DFT results

crystal & space group & system & method & remark & result \\
\hline
AlBN₂ & No. 156 & Va_B⁰ center, under -1.6% of biaxial strain in the (0001) plane, 36-atom cell & PBEsol & - & net magnetic moment of the simulation cell (spin only) 1.021 Bohr magnetons; largest on-site spin moment 0.160 Bohr magnetons \\
TiSnSe₄ & No. 10 & 2D form, 1 layer & LDA & - & enthalpy of formation -0.66 eV/atom \\
NbSe₂ & No. 194 & 2D form, 1 layer & LDA & - & density of electronic states g(E) within roughly 0.2 eV on either side of the Fermi level 0.706 states/eV per atom \\
löllingite-type RuAs₂(100) & - & 13.6 Å film & PBE & doubtful: it includes the strain energy of another functional's geometry & E_surf 1.98 J/m^2 \\